Simulation summary

ωB97M-V/C-PCM//B3LYP-D4 gives the TiF$_3$-NH$_2$ + OH⁻ reaction in water (Ti–N cleavage, cluster model of an oxidized Ti nitride surface) (3 further explicit waters, etchant at 1 mol/L, hydrolysis) (remark: this method missed its lab check; the change with temperature is unreliable; the metal has fewer neighbors than in many solids, so may react far more easily than its film; the metal may hold too few waters; ωB97M-V's barriers on metals are below measured ones) a log10 of the Eyring rate per bond in s⁻¹ (80 °C, 1 mol/L of etchant) of 9.5.

r²SCAN+rVV10 gives a free-standing (0001) film of 7 cation layers cut from wurtzite (P63mc) AlN (2×2 cell, with 3 × (OH⁻ added on the positive face and H⁺ added on the negative face), doped with 1 Ga for Al per 33 Å² cell, dopants in the middle layers) (remark: not checked against measurements) a solution energy (taking up wurtzite GaN and giving off wurtzite AlN) of 0.026 eV per Ga.

r²SCAN on HSE06 geometries predicts that Tc on Ti's site in rutile TiO2 (P42/mnm) (charge +2, spin 1/2, about C2 symmetry, nucleus: O with 3 Ti at 1.90 to 2.04 Å, 3.57 Å from the atom with the most spin, mean of 2 alike) (remark: in a test radical the isotropic part was over 25% off the all-electron value) has an isotropic ¹⁷O hyperfine coupling a of -0.07 MHz and an axial ¹⁷O hyperfine coupling b (A∥ = a + 2b) of -0.64 MHz.

PBEsol on HSE06 geometries gives a chromium-on-gallium substitution in cubic gallium(III) phosphide (charge -2, spin 5/2, about Td symmetry) a net spin on all the Cr atoms of 3.90 electrons, a net spin on all the Ga atoms of 0.52 electrons and a net spin on all the P atoms of 0.58 electrons.

r²SCAN+rVV10 with HSE06 band edges predicts that a rhodium-on-antimony substitution in BiSbTe$_3$ (P2/m, no. 10) (an ordered alloy, in the growth that favours it most, with chemical potentials relative to the elements of -1.4 eV for Rh and -0.27 eV for Sb) (remark: an unsure finite-size correction; not checked against measurements) has a formation energy with Fermi level at valence band top (charge 0) of 1.10 eV and a formation energy with Fermi level in mid gap of 1.10 eV.

binary-encounter-Bethe (BEB) theory on G0W0 levels//ωB97X-D3(BJ) predicts that gaseous InMe(OH)2 (name: dihydroxo(methyl)indium) (remark: not checked against measurements) has an electron energy at the peak of the ionization cross section of 86 eV.

HSE06 gives O added to a threefold-coordinated C atom (bonded to three Si) near the interface of SiO$_2$ with the polar surfaces of 4H-SiC (0.9 Å into the 4H-SiC from interface 2, the C face, (000-1), of 4H-SiC against SiO2) (remark: one site in one model) a net spin moment (charge state 0) of 1 μB, a length of the O atom's shortest bond, to C (charge state 0) of 1.327 Å, an intrinsic atomic orbital (IAO) charge of the O atom (charge state 0) of -0.38 e and a largest Hirshfeld spin of one atom, on O (charge state 0) of 0.57 μB.

r2SCAN predicts that an O atom (bonded to 4 Zn; 2.55 Å from the defect) at an O vacancy (charge +2; the missing O was bonded to 1 In and 3 Zn; nearest metals Zn at 2.4 Å, Zn at 2.5 Å, Zn at 2.7 Å, Zn at 3.1 Å and In at 3.1 Å) in amorphous In-Zn mixed oxide with a molar In-to-Zn ratio of 1:5 (remark: not checked against measurements; a learned potential made the glass; includes a lasting rearrangement of the glass; without the cell's charged background, about 0.2 eV higher per unit of positive charge; with the core hole its sign may differ) has an initial-state O 1s binding-energy shift (relative to its element's mean in the defect-free film) of 0.23 eV and an initial-state O 1s binding-energy shift (relative to the same atom without the defect) of 0.42 eV.